Crystal & Space group & observed & Theory & Remark & Energy of formation [eV/atom] \\
\hline
Hf3TiS8 & C2/m & - & PBEsol & - & -1.43 \\
MoNbAl6 & C2/m & - & r²SCAN & - & -0.40 \\
Y2PdAl6 & P-3m1 & - & HSE06 & doubtful: it includes the strain energy of another functional's geometry & -0.64 \\
Mg3SSe2 & P3m1 & - & PBEsol & - & -1.28 \\
TiIrZnAl & F-43m & - & BLYP & - & -0.67 \\
MgHg4S5 & R3m & - & r²SCAN+rVV10 & - & -0.54 \\
AgGaGeSe4 & I-4 & - & PET-OMat-S (machine-learned potential) & - & -0.38 \\
PbCd4Te2Se3 & Cm & - & r²SCAN & - & -0.61 \\
Mg2PI & R3m & - & PBEsol & - & -0.78 \\
LaHf2In3 & P4/mmm & - & HSE06 & doubtful: it includes the strain energy of another functional's geometry & -0.24 \\
MoGeP & P4/nmm & - & HSE06 & - & -0.07 \\
Cu4Zn2Al & I4/mmm & - & MACE-MPA-0 (machine-learned potential) & - & -0.01 \\
WAu3 & Pmmm & - & HSE06 & - & 0.45 \\
Hf3C2N & P-3m1 & - & r²SCAN-L & doubtful: it includes the strain energy of another functional's geometry & -1.44 \\
Y2Ni2Sn & Immm & - & r²SCAN & doubtful: it includes the strain energy of another functional's geometry & -0.61 \\
n = 2 Ruddlesden–Popper Sr3Ti2O7 & - & - & HSE06 & - & -3.22 \\
calcium molybdate & Cmcm & CaMoO4 (I41/a): formation enthalpy = -369.5 kcal/mol (298 K) & PBEsol & - & -2.52 \\
MgCdZn2S4 & P-42m & - & r²SCAN & - & -1.10 \\
Au3Pd2In & P-6m2 & - & PBEsol & - & -0.13 \\
Ga2AlPTe3 & Cm & - & SG4 & - & -0.28 \\
Ta2ZrVN4 & P4mm & - & HSE06 & not the ground state; doubtful: it includes the strain energy of another functional's geometry & -1.16 \\
Cd2Sn2P3Sb & C2 & - & HSE06 & - & -0.12 \\
Sc2Al2AsS3 & Imm2 & - & r²SCAN & - & -1.20 \\
AlB3SbAs3 & Pm & - & AM05 & - & 0.12 \\
Ca2Zn2SiGe & P-6m2 & - & HSE06 & - & -0.51 \\
Ti3Mo5 & Fmmm & - & HSE06 & - & -0.05 \\
indium selenoiodide & C2/m & - & LDA & doubtful: it includes the strain energy of another functional's geometry & -0.61 \\
NiCo2Pd & P4mm & - & PBEsol & - & 0.04 \\
CaLa2SbN & P4/mmm & - & HSE06 & doubtful: it includes the strain energy of another functional's geometry & -1.11 \\
Ca2VO4 & I4/mmm & - & RPA@r²SCAN & - & -2.99 \\
MgInGa4S8 & F-43m & - & MS-PBEl & - & -0.58 \\
CdPbSSe & R3m & - & r²SCAN+SOC & - & -0.55 \\